DFT results

the gas-phase dissociative ionization e⁻ + Ir(SiH3)(CO)4 → Ir(CO)4⁺ + SiH3 + 2 e⁻ was studied in PBE0-D3(BJ)//ωB97X-D3(BJ) (remark: not checked against measurements), where its 0 K thermochemical limit for the reaction equals 9.81 eV.

Within r2SCAN-D4//ωB97X-D3(BJ), the gas-phase dissociative electron attachment e⁻ + AsH2(SMe) → AsH2 + SMe⁻ (remark: not checked against measurements) is found to have a 0 K thermochemical limit for the reaction of 0.67 eV.

the gas-phase dissociative ionization e⁻ + tBuI → CH3CICH3 + CH3⁺ + 2 e⁻ (parent molecule: tert-butyl iodide) was studied in r2SCAN-D4//ωB97X-D3(BJ), where its 0 K thermochemical limit for the reaction equals 13.43 eV.

the gas-phase dissociative ionization e⁻ + PMe2(OSiMe3) → PMe2⁺ + OSiMe3 + 2 e⁻ was studied in B2GP-PLYP-D3(BJ)//ωB97X-D3(BJ) (remark: not checked against measurements), where its 0 K thermochemical limit for the reaction equals 12.23 eV.

Within PBE0-D3(BJ)//ωB97X-D3(BJ), the polar dissociation of an isolated MoOF3 molecule to MoOF2⁺ and F⁻ by electron impact (remark: not checked against measurements) is found to have a 0 K thermochemical limit for the reaction of 10.91 eV.

the gas-phase dissociative ionization e⁻ + IrCp(CO)2 → IrCp(CO) + CO⁺ + 2 e⁻ was studied in B2GP-PLYP-D3(BJ)//ωB97X-D3(BJ) (remark: not checked against measurements; a ground state's spin is unsure), where its 0 K thermochemical limit for the reaction equals 17.26 eV.

the gas-phase dissociative ionization e⁻ + n-C4H10 → nPr + CH3⁺ + 2 e⁻ (parent molecule: butane) was studied in ωB97M-V//ωB97X-D3(BJ), where its 0 K thermochemical limit for the reaction equals 13.51 eV.

Within B2GP-PLYP-D3(BJ)//ωB97X-D3(BJ), the gas-phase dissociative electron attachment e⁻ + NbO(OMe)2 → Nb(OMe)2 + O⁻ (remark: not checked against measurements) is found to have a 0 K thermochemical limit for the reaction of 5.98 eV.